{"compound": "AgAlO2", "space_group": "P63/mmc", "system": "neutral Al vacancy, Al-rich", "method": "DFT-r2SCAN", "unrelaxed defect formation energy [eV]": 12.94, "change in total magnetic moment [Bohr magnetons]": 3}
{"compound": "Y2Mo4O15(011) surface", "space_group": "P21/c", "system": "terminated by O over 2 O", "method": "DFT-r2SCAN", "ESS − EV (filled surface states) [eV]": 0.43, "onset of empty surface states below the bulk CB edge [eV]": 0.12, "average surface stress (fxx + fyy)/2 (positive in tension) [N/m]": 0.0}
{"compound": "GaN", "system": "F_N-Fe_Ga associate", "method": "DFT-HSE06", "charge-state transition level (+2/+1) referenced to the VBM [eV]": 1.08, "charge-state transition level (+2/+1) under the CBM [eV]": 2.12}
{"compound": "NiV2O6(100) surface", "space_group": "C2/c", "system": "terminated by 2 O over V and O", "method": "r2SCAN+U", "surface energy γ [J/m²]": 0.60}
{"compound": "Sr3WO6", "space_group": "R-3", "system": "N_O, Wyckoff position 18f (0.03, 0.17, 0.9), at the chemical potential limit most favorable to the defect", "method": "r2SCAN with HSE06 band edges", "remark": "further charges may be stable", "defect formation energy of the +3 charge state for EF at the valence band edge [eV]": -0.99, "defect formation energy of the +2 charge state for EF at the valence band edge [eV]": -0.91, "defect formation energy of the +1 charge state for EF at the valence band edge [eV]": 0.87, "defect formation energy of the 0 charge state for EF at the valence band edge [eV]": 2.46, "defect formation energy of the -1 charge state for EF at the valence band edge [eV]": 4.28}
{"compound": "Ba(PF6)2", "space_group": "P-4m2", "method": "r2SCAN+rVV10", "vertical distance between the top and bottom atoms of a layer [angstrom]": 7.23, "layer strain upon isolation from the bulk [%]": -5.4, "stacking period per layer in the parent crystal [angstrom]": 6.43, "closest interlayer contact distance [angstrom]": 2.80}
{"compound": "SrIrO4", "space_group": "Pbcm", "system": "(102) surface, ending in O over O and O", "method": "DFT-r2SCAN", "O surface-atom displacement along the outward normal, referenced to the slab center [angstrom]": -0.16}
{"compound": "Ca2FeRhO6", "space_group": "P-1", "system": "(001) surface, ending in half a plane of Fe over O", "method": "DFT-r2SCAN", "local moment on the iron atoms nearest the surface [Bohr magnetons]": 3.29, "local moment on the rhodium atoms nearest the surface [Bohr magnetons]": 0.82}
{"compound": "Ti7NbN8", "space_group": "Fm-3m", "system": "dilute Rh dopant", "method": "DFT-r2SCAN", "remark": "it replaces Nb", "dissolution energy at saturation [eV]": 2.67, "relaxation volume ΔV_rel [Å³ per solute atom]": -1.0}
{"compound": "HgP2", "space_group": "P43212", "system": "O_P, 8b position, fractional coordinates 0.02, 0.02, 0.63", "method": "r2SCAN with HSE06 band edges", "unpaired-electron count n_unp at a net charge of +1": 0.00, "unpaired-electron count n_unp at a net charge of 0": 1, "unpaired-electron count n_unp at a net charge of -1": 0.00}
{"compound": "MgP4(001) surface", "space_group": "P21/c", "system": "terminated by a half layer of Mg over P", "method": "DFT-r2SCAN", "onset of empty surface states below the bulk CB edge [eV]": 0.44, "average surface stress (fxx + fyy)/2 (positive in tension) [N/m]": -0.1}
{"compound": "EuCu2Sn2(001) surface", "space_group": "C2/m", "system": "terminated by Sn over Cu", "method": "DFT-r2SCAN", "work function φ [eV]": 4.52}